amorphous SiO2 with 4.1 OH/nm², reaction [C4H9O3P]H* + HfI4 → [C4H9O3P]HfI3* + HI at a full inhibitor layer of butylphosphonic acid (bound by BuPO3H2 + OH* → PC4H10O3* + H2O; 3.4 per nm²), 1.45 nm² cell, gas at 10 Pa
functional: transition-state theory on optB88-vdW//r2SCAN+rVV10
remark: not checked against measurements; a chelated product may be lower; one patch of a glass that a learned potential made; the slab has a lower form; with estimated vibrations
log10 of the net turnover frequency in s⁻¹ at 150 °C, neglecting competing reactions: 4.0
log10 of the net turnover frequency in s⁻¹ at 250 °C, neglecting competing reactions: 3.9
log10 of the net turnover frequency in s⁻¹ at 350 °C, neglecting competing reactions: 3.9